Calculated properties

HSE06 hybrid DFT run on orthorhombic Mg5S3Se2 [Immm, no. 71] finished: volume = 18.7 Å³ per atom
r2SCAN meta-GGA run on CuAs2Se [P3m1] finished: density of states within about 0.2 eV of the Fermi level = 0.391 states/eV per atom, mean Fermi velocity = 5.618 10⁵ m/s
DFT (PBEsol) run on rhombohedral La8Ge3AsTe4 [R-3m, no. 166], chlorine incorporated on the tellurium sublattice (site 2 of 2), substituted fraction x = 1/8 finished: substitution energy = -0.40 eV
r2SCAN+SOC run on tetragonal TaMoN [P4/nmm, no. 129], sodium incorporated on the tantalum sublattice, substituted fraction x = 1/8 finished: density of states within about 0.4 eV of the Fermi level = 0.295 states/eV per atom
SOGGA run on tetragonal Pt2CuZn(100) surface [I4/mmm, no. 139], 9.9 Å thick finished: work function = 5.01 eV
PBEsol+DMFT run on majindeite (Mg2Mo3O8) (remark: doubtful: a label or description may not fit the structure that was computed) finished: largest lasting moment of a d shell in the paramagnet = 0.038 μB, largest instantaneous moment of a d shell = 1.578 μB
DFT-LDA run on trigonal Ir3Si2(11-20) surface [P-3m1, no. 164], 7.9 Å thick finished: density of states within about 0.2 eV of the Fermi level = 0.593 states/eV per atom
PET-MAD-S 1.6 (machine-learned potential) run on orthorhombic CdPbAsSb [I212121, no. 24] finished: shear modulus (Hill average) = 15.76 GPa, Young's modulus (Hill average) = 42.06 GPa, highest zone-centre vibration of the computed cell = 186.6 cm⁻¹, Poisson's ratio (Hill average) = 0.334, longitudinal speed of sound in a polycrystal = 3.125 km/s, transverse speed of sound in a polycrystal = 1.559 km/s
HSE06 hybrid DFT run on Cs4KCuBi2 [R-3m] finished: energy of mixing from Cs5CuBi2 and K5CuBi2 in the R-3m structure = 30.60 meV/atom
PBEsol+DMFT run on monoclinic Mg4Co [C2/c, no. 15], iron incorporated on the cobalt sublattice, substituted fraction x = 1/6 finished: largest lasting moment of a d shell in the paramagnet = 1.958 μB, largest instantaneous moment of a d shell = 2.276 μB
r2SCAN50 run on triclinic K2AsPH2 [P1, no. 1] (remark: doubtful: it includes the strain energy of another functional's geometry) finished: energy of mixing from KPH and KAsH in the P1 structure = 3.907 meV/atom
r2SCAN+D3(BJ) run on orthorhombic Cd3Hg2Te5 [Imm2, no. 44] (remark: doubtful: it includes the strain energy of another functional's geometry) finished: energy of formation = -0.38 eV per atom
r2SCAN+D3(BJ)-ATM run on Ba2Cu2BiS5 [C2/m], (010) surface, 4.0 Å film finished: density of states within about 0.2 eV of the Fermi level = 0.497 states/eV per atom
PET-OMat-S (machine-learned potential) run on Au3AgIn5 [I-4m2], (100) surface, 6.9 Å film finished: surface energy = 0.52 J/m²
HSE06 hybrid DFT run on cubic Cs2NaTiCl6(110) surface [Fm-3m, no. 225], 7.3 Å thick finished: net moment = 0.10 μB per atom
EAM (force field) run on Fe2Mo [P63/mmc], (10-10) surface, 12.0 Å film finished: surface energy = 2.18 J/m²
HSEsol run on La5Ag3 [P4/mmm], (110) surface, 10.6 Å film (remark: doubtful: it includes the strain energy of another functional's geometry) finished: surface energy = 0.82 J/m²
r2SCAN meta-GGA run on CaScTiPt2 [I-4m2], (100) surface, 6.6 Å film finished: work function = 3.62 eV
r2SCAN meta-GGA run on triclinic SnHgS2(100) surface [P-1, no. 2], 7.5 Å thick finished: mean distance to the nearest neighbour = 2.477 Å, distance between the film's outermost nuclei = 6.319 Å, shortest distance between two atoms = 2.380 Å
HSE06 hybrid DFT run on monoclinic InGa2Al3P6(100) surface [C2, no. 5], 17.6 Å thick finished: electron affinity = 4.18 eV
r2SCAN meta-GGA run on monoclinic CaZnAs(100) surface [C2/m, no. 12], 9.8 Å thick finished: work function = 3.28 eV
TPSSh run on ZnY2GeN4 [Fmm2] finished: computed band gap = 1.41 eV
r2SCAN+SOC run on HfVGe [P4/nmm], (100) surface, 11.0 Å film (remark: doubtful: it includes the strain energy of another functional's geometry) finished: surface energy = 2.59 J/m²
optB88-vdW run on rhombohedral SnSb2Te4 [R-3m, no. 166], manganese incorporated on the tin sublattice, substituted fraction x = 1/4 finished: net spin moment of the cell = 5 μB, largest spin moment on one atom = 4.271 μB